Computed values

* NaLi2O3 (sodium lithium oxide) (R32): MACE-MPA-0 (machine-learned potential) (remark: doubtful: the cell and its end members may not have kept one structure) enthalpy of mixing ΔH_mix from the P-6m2 end members LiO and NaO 104.0 meV atom⁻¹